First-principles data

Calculations on YPbPS in P4/mmm with PBE yield an elastic tensor component C33 of 154.4 GPa, an elastic tensor component C44 of 25.77 GPa, a VRH Poisson's ratio of 0.252, an isotropic aggregate V_P of 4.541 km s⁻¹, a v_t (polycrystal) of 2.615 km s⁻¹ and a Θ_D (elastic) of 297.0 K. Calculations on Fe₂YSi₂ in No. 139 with PBEsol yield an elastic tensor component C33 of 228.0 GPa, an elastic tensor component C44 of 95.70 GPa, a VRH Poisson's ratio of 0.262, an isotropic aggregate V_P of 6.783 km s⁻¹, a v_t (polycrystal) of 3.854 km s⁻¹ and a Θ_D (elastic) of 523.4 K. With PBEsol, we obtain for H-phase AlTi₂N an elastic tensor component C33 of 304.9 GPa and an elastic tensor component C44 of 135.5 GPa. With r²SCAN, we obtain for MgGeN₂ in No. 156 an elastic tensor component C33 of 291.3 GPa and an elastic tensor component C44 of 60.42 GPa. With LDA, we obtain for NaLi5P2 in P3m1 an elastic tensor component C33 of 77.94 GPa, an elastic tensor component C44 of 24.10 GPa, a VRH Poisson's ratio of 0.192, an isotropic aggregate V_P of 7.103 km s⁻¹, a v_t (polycrystal) of 4.384 km s⁻¹ and a Θ_D (elastic) of 578.3 K. In experiments on CdO (cubic, Fm-3m), the Debye temperature is 415 K. Calculations on wurtzite CdO with r²SCAN yield an elastic tensor component C33 of 94.40 GPa, an elastic tensor component C44 of 19.08 GPa, a VRH Poisson's ratio of 0.428, an isotropic aggregate V_P of 4.336 km s⁻¹, a v_t (polycrystal) of 1.541 km s⁻¹ and a Θ_D (elastic) of 204.9 K. With PBE, we obtain for CaCd2As2 in P-3m1 an elastic tensor component C33 of 78.63 GPa, an elastic tensor component C44 of 25.77 GPa, a VRH Poisson's ratio of 0.256, an isotropic aggregate V_P of 3.990 km s⁻¹, a v_t (polycrystal) of 2.284 km s⁻¹ and a Θ_D (elastic) of 259.1 K. Calculations on SiSn in P-6m2 with LDA yield an elastic tensor component C33 of 152.4 GPa and an elastic tensor component C44 of 32.36 GPa. Calculations on Li2CaMgP2O8 in P-3 with PBE yield an elastic tensor component C33 of 151.8 GPa, an elastic tensor component C44 of 52.46 GPa, a VRH Poisson's ratio of 0.284, an isotropic aggregate V_P of 7.194 km s⁻¹, a v_t (polycrystal) of 3.950 km s⁻¹ and a Θ_D (elastic) of 595.1 K. Calculations on NbWS₂Te₂ in No. 187 with PBE+D3(BJ) yield an elastic tensor component C33 of 69.84 GPa and an elastic tensor component C44 of 21.67 GPa. With r²SCAN, we obtain for Al₈Cu₄Th in No. 139 an elastic tensor component C33 of 182.1 GPa, an elastic tensor component C44 of 59.32 GPa, a VRH Poisson's ratio of 0.278, an isotropic aggregate V_P of 5.778 km s⁻¹, a v_t (polycrystal) of 3.205 km s⁻¹ and a Θ_D (elastic) of 427.0 K. With PBE, we obtain for Al₅W in No. 182 an elastic tensor component C33 of 284.4 GPa and an elastic tensor component C44 of 107.2 GPa.